Q: What does r2SCAN+U give for CaLa3Mn4O10 (space group Pc)?
A: The energy of formation is -2.9 eV per atom.

Task: estimate the r2SCAN+rVV10 result for C7H12N2O6 (space group P2_1, no. 4).
Answer: energy of formation -0.6 eV per atom

Task: estimate the r2SCAN+rVV10 result for Sr3CdBr8 (space group C222, no. 21).
Answer: energy of formation -2.0 eV per atom

Task: estimate the r²SCAN result for Ba2EuNbO6 (space group C2/c, no. 15).
Answer: energy of formation -3.2 eV per atom

Q: What does r²SCAN give for Hf2PdH2 (space group I4/mmm, no. 139)?
A: The energy of formation is -0.6 eV per atom.

Task: estimate the r2SCAN+rVV10 result for C17H14S (space group P-1, no. 2).
Answer: energy of formation 0.0 eV per atom

Task: estimate the r²SCAN result for ZnTi2Se4 (space group Fd-3m, no. 227).
Answer: energy of formation -1.2 eV per atom

Q: What does r²SCAN give for Ba6Nd2Ti4O17 (space group P6_3/mmc, no. 194)?
A: The energy of formation is -3.4 eV per atom.